{"formula": "(110) surface of ferroelectric orthorhombic Hf₀.₅Zr₀.₅O₂ (Pca2_1)", "case": "polar axis c, with water at a chemical potential of -1.5 eV from a free molecule's energy at 0 K, lowest termination found", "xc": "r2SCAN+rVV10", "remark": "not checked against measurements", "water coverage [H2O per nm²]": 5.4}
{"formula": "the (100) surface of antipolar orthorhombic (Pbca) HfO2", "case": "long axis a, with water at a chemical potential of -1.0 eV from a free molecule's energy at 0 K, lowest termination found", "xc": "r2SCAN+rVV10", "remark": "not checked against measurements", "water coverage [H2O per nm²]": 7.6}
{"formula": "(1̄01) crystal face of the monoclinic P21/c polymorph of ZrO₂", "case": "with water at a chemical potential of -1.5 eV from a free molecule's energy at 0 K, lowest termination found", "xc": "r2SCAN+rVV10", "remark": "not checked against measurements", "water coverage [H2O per nm²]": 2.8}